First-principles data

Within DD-PBE0 on HSE06 geometries, interstitial Mo in alpha-Al2O3 in R-3c (charge +1, spin 1/2, about Ci symmetry, nucleus: Al with 6 O at 1.84 to 1.98 Å, 3.69 Å from the atom with the most spin, mean of 2 alike) (remark: the isotropic part lacks core polarization) is found to have a ²⁷Al isotropic hyperfine coupling constant of 2.86 MHz and a ²⁷Al anisotropic hyperfine constant b (A∥ = a + 2b) of 0.54 MHz.

Within HSE06 hybrid DFT, the germanium-beryllium pair (GeAl–BeAl) in wurtzite aluminum nitride in P63mc, no. 186 (charge -1, spin 1/2, about Cs symmetry, nucleus: Al with 4 N at 1.89 to 1.90 Å, 5.19 Å from the atom with the most spin, mean of 2 alike) (remark: this charge is never the stable one; rough, as it's sensitive to the k-mesh; the isotropic part lacks core polarization) is found to have a ²⁷Al isotropic hyperfine coupling constant of 20.2 MHz and a ²⁷Al anisotropic hyperfine constant b (A∥ = a + 2b) of 0.50 MHz.